Within r2SCAN, the manganese nitride Mn2N (space group Pnnm) (+2% biaxial (001) strain at constant perpendicular cell length) is found to have an electronic DOS in a window of about ±0.2 eV centered on the Fermi energy of 0.486 states/eV per atom, a degree of spin polarisation around E_F of 13.47 %, a highest spin magnetic moment among all atomic sites of 2.744 μB, an energy relative to the unstrained structure of 11.34 meV per atom and a mean biaxial stress (tension positive) of 8.869 GPa. Measurements on unstrained Mn2N (ξ-Fe2N type, Pbcn) find an ordered moment of 1.4 μB (for Mn, 230 K, neutron diffraction).
intermetallic Co2AgCuAl6 (space group P3m1) (at a pressure of 12 GPa) was studied in AM05, where its electronic DOS in a window of about ±0.2 eV centered on the Fermi energy equals 0.345 states/eV per atom.
TiHfAsP (space group P63mc) was studied in LDA+SOC, where its electronic DOS in a window of about ±0.2 eV centered on the Fermi energy equals 0.308 states/eV per atom.
intermetallic Ru6PtPd (space group Fm-3m) (cell parameters taken from Fe6PtPd) was studied in AM05, where its electronic DOS in a window of about ±0.2 eV centered on the Fermi energy equals 0.912 states/eV per atom.